According to HSE06 with r2SCAN's spin-orbit shift, 1L-ZrSe2/1L-MoTe2 has a calculated lower sheet's gap of 1.37 eV and a calculated upper sheet's gap of 1.08 eV.

At the r2SCAN+rVV10 level, Li(111) (Im-3m) on MoO2(010) (P2_1/c) shows a work of separation of 3.14 J/m², a shortest distance across of 1.80 Å and a contact potential of -3.20 eV.

At the r2SCAN+rVV10 level, Ge2As2Te5(0001) (P-3m1) on BaO2(110) (I4/mmm) shows a work of separation of 0.370 J/m², a shortest distance across of 3.49 Å and an interface dipole of 0.897 eV.

According to r2SCAN+rVV10 with HSE06 band edges, the Sb(0001)/rock salt-type SrO(001) interface has an electron barrier of 3.65 eV.

At the r²SCAN level, Sb on Cd2SeTe(110) shows an interface energy of 0.548 J/m².

At the r²SCAN level, orthorhombic Sc4O4Se3 (Amm2) shows a calculated least direct gap of 0.93 eV.

According to r2SCAN+rVV10, Pm-3m CsBr(110) on Pnma BaCeO3(001) has a work of separation of 0.709 J/m², a shortest distance across of 3.07 Å and an interface dipole of -0.699 eV.

According to r2SCAN+rVV10, Cu(110) (Fm-3m) on Rb2TeCl6(110) (Fm-3m) has a shortest distance across of 2.24 Å and an interface dipole of 0.594 eV.

According to r2SCAN+rVV10, Ag(100) (Fm-3m) on Mg3P2(110) (Ia-3) (remark: this method failed a lab check: work of separation) has a work of separation of 1.21 J/m².

At the r2SCAN+rVV10 with HSE06 band edges level, R-3m LiPb(10-11) on C2221 Y3TaO7(010) (remark: this method failed a lab check: a barrier's change between two metals on one substrate) shows an electron barrier of 0.489 eV and a hole barrier of 4.58 eV.

At the a dielectric-dependent hybrid with spin–orbit coupling level, BaSnO3/BaHf0.5Ti0.5O3 on BaHf0.5Ti0.5O3(001) (remark: this method failed a lab check: barrier for electrons) shows an electron barrier from the first layer into the second of 1.41 eV.

According to r2SCAN+rVV10 with HSE06 band edges, a film of Pt(111) (Fm-3m) on CaWO4(112) (I4_1/a), fit 2 (remark: this method failed a lab check: a barrier's change between two metals on one substrate) has an electron barrier of 2.16 eV and a hole barrier of 3.42 eV.

At the r2SCAN+rVV10 level, RbErS2(10-11) (R-3m) on Si(100) (Fd-3m), fit 2 shows a work of separation of 1.07 J/m², a shortest distance across of 2.19 Å and an interface dipole of -2.47 eV.

According to r2SCAN+rVV10, monolayer ZrSe2 contacted by Pb(111) has a unrelaxed work of separation of 0.535 J/m², a spacing of 3.12 Å, a work function of the contact of 3.86 eV and a change of vacuum level on adding the sheet of 1.22 eV.

At the HSE06 with spin–orbit coupling level, the AlP0.4375As0.5625/Ga0.5Al0.5As interface, (001) orientation, at the in-plane lattice constant of GaAs shows an electron barrier from the first layer into the second of 0.485 eV, a hole barrier from the first layer into the second of -0.443 eV, a calculated first layer's gap of 1.91 eV and a calculated second layer's gap of 1.96 eV.

According to r2SCAN+rVV10, Re(0001) (P6_3/mmc) on Nd2O2Se(0001) (P-3m1) has a shortest distance across of 1.97 Å and an interface dipole of 2.09 eV.

According to r2SCAN+rVV10, I4/mmm Ca4Sb2O(001) on I4/mmm CaO2(001) has a work of separation of 2.72 J/m², a shortest distance across of 2.21 Å and an interface dipole of -0.0264 eV.

At the r2SCAN+rVV10 level, Pm-3m NiAl(110) on Pm-3m RuAl(110) shows a work of separation of 5.09 J/m², a shortest distance across of 2.48 Å and a contact potential of 0.0900 eV.

According to HSE, zincblende GeSi has a calculated band gap of 1.08 eV. Measurements on Si0.5Ge0.5 (alloy, amorphous) find an optical gap of 1.43 eV (film, hydrogenated a-Si,Ge:H, about 50 at.% Ge, magnetron sputtered, Tauc plot).

According to r2SCAN+rVV10 with HSE06 band edges, the NiO(100) (Fm-3m)/Cs2O(10-14) (R-3m) heterojunction has a valence offset (film less substrate) of -0.392 eV and a conduction offset (film less substrate) of 1.97 eV.

According to r2SCAN+rVV10, Cu3Al(100) (Pmmn) on Cu(111) (Fm-3m) has a work of separation of 3.57 J/m², a shortest distance across of 2.53 Å and a contact potential of -0.0858 eV.

According to r2SCAN+rVV10 with HSE06 band edges, P21 HfZrO4(001) [ferroelectric hafnia (100)] on Pnma Ca2Si(001) has a valence offset (film less substrate) of -4.80 eV and a conduction offset (film less substrate) of 0.239 eV.

At the r2SCAN+rVV10 with HSE06 band edges level, R-3m CuInO2(01-12) on I-42d AgAlS2(110) shows a valence offset (film less substrate) of 0.350 eV and a conduction offset (film less substrate) of -1.16 eV.

At the r2SCAN+rVV10 with HSE06 band edges level, a film of V(100) (Im-3m) on SrO(100) (Fm-3m) (remark: this method failed a lab check: a barrier's change between two metals on one substrate) shows an electron barrier of 0.364 eV and a hole barrier of 4.41 eV.

At the r2SCAN+rVV10 with HSE06 band edges level, a film of Cr3Si(110) (Pm-3n) on GaAs(110) (F-43m) (remark: this method failed a lab check: a barrier's change between two metals on one substrate) shows an electron barrier of 0.678 eV and a hole barrier of 0.628 eV.

At the r2SCAN+rVV10 level, Pm-3n Nb3Ge(111) on Fm-3m Xe(111) shows a shortest distance across of 3.17 Å and an interface dipole of 1.40 eV.

According to r²SCAN, amorphous HfSiO4 covered by Cr (remark: a learned potential made the glass; this method failed a lab check: effective work function on HfO₂) has an effective work function of 4.17 eV.

According to r2SCAN+rVV10, Fm-3m PrH2(111) on P4mm PbTiO3(100) (remark: this method failed a lab check: work of separation) has a work of separation of 1.60 J/m².

At the r2SCAN+rVV10 level, NiSi2(110) (Fm-3m) on BaTiO3(100) (P4mm) (remark: this method failed a lab check: work of separation) shows a work of separation of 1.14 J/m².

At the r2SCAN+rVV10 level, NbTe2(10-1) (C2/m) on CdSe(110) (F-43m) shows a shortest distance across of 3.24 Å and an interface dipole of -0.0730 eV.

At the r2SCAN+rVV10 with HSE06 band edges level, C2/c VS4(11-1) on R-3m RbTbS2(10-14) (remark: 4f levels left out) shows a valence offset (film less substrate) of 0.110 eV and a conduction offset (film less substrate) of -1.46 eV.

According to r2SCAN+rVV10, the Pt(001)/zircon-type HfSiO4(100) interface (remark: this method failed a lab check: a work of adhesion's change between two substrates) has a work of separation of 1.08 J/m², a work of adhesion (at most twice the metal's surface energy) of 1.08 J/m² and a contact angle of 125 degrees.